Sr2InSbO6 [P21/c], holes by r2SCAN+SOC → peak thermoelectric power factor per relaxation time at room temperature 15 ×10¹⁰ W/(m K² s), peak thermoelectric power factor per relaxation time at 600 K 24 ×10¹⁰ W/(m K² s), peak thermoelectric power factor per relaxation time at 900 K 25 ×10¹⁰ W/(m K² s)
Cu3NbTe3S [R3m, #160], hole transport by HSE06+SOC → peak thermoelectric power factor per relaxation time at room temperature 4.4 ×10¹⁰ W/(m K² s), peak thermoelectric power factor per relaxation time at 600 K 14 ×10¹⁰ W/(m K² s), peak thermoelectric power factor per relaxation time at 900 K 25 ×10¹⁰ W/(m K² s)